- ReO2 (P42/mnm): r2SCAN density 11.14 g/cm³, energy above competing phases 141 meV/atom, cohesive energy 5.84 eV/atom, states at Fermi level 0.33 per eV per atom; vs experiment: ReO2 (phase not stated): density = 11.4 g/cm³ (orthorhombic)
- LaPd2Cd3 (P6/mmm), (30-31) surface: PBEsol work function 3.77 eV
- GaSiTa (Cmcm, #63): r²SCAN+D4 volume 15.1 Å³/atom
- O6Pt2Ti (P2_12_12, #18): r²SCAN+U density 9.21 g/cm³, energy above competing phases 18 meV/atom